Task: estimate the LDA result for a Zn-on-Al substitution (next to 8 Al, 2 Nb and 2 Ta) in monoclinic TaNbAl₆ (C2/m, No. 12) (1 out of 18) (remark: doubtful: it includes the strain energy of another functional's geometry).
Answer: substitution energy 0.32 eV

Task: estimate the PBEsol result for Sn on a lattice site in trigonal Ge (P3̄m1, No. 164) (1 out of 36).
Answer: substitution energy 0.21 eV

Q: What does PET-OMAD-S (machine-learned potential) give for Pd on a lattice site in fcc Ir (Fm3̄m, No. 225) (1 out of 27)?
A: The substitution energy is 0.36 eV.

Task: estimate the MACE-MPA-0 (machine-learned potential) result for a P-on-S substitution (next to 2 Mo and 1 Ti) in orthorhombic TiMo₂ReS₈ (Pmm2, No. 25) (1 out of 16) (remark: doubtful: it includes the strain energy of another functional's geometry).
Answer: substitution energy 1.40 eV

Task: estimate the revPBE result for a Sb-on-Sn substitution in a sheet of ZrSn₂S₆ (1 out of 6) (remark: doubtful: it includes the strain energy of another functional's geometry).
Answer: substitution energy 0.64 eV

Q: What does PBE give for a Ba-on-La substitution in monoclinic NaLaScNbO₆ (C2/m, No. 12) (1 out of 4) (remark: doubtful: it includes the strain energy of another functional's geometry)?
A: The substitution energy is 3.69 eV.

Q: What does PET-OMat-S (machine-learned potential) give for Mn substituting for Co in CoNiSi4 (R-3m) (1 in 4)?
A: The substitution energy is 1.10 eV.

Q: What does PBEsol give for a B-on-Si substitution in 3C-SiC (F4̄3m, No. 216) (1 out of 16)?
A: The substitution energy is 2.37 eV.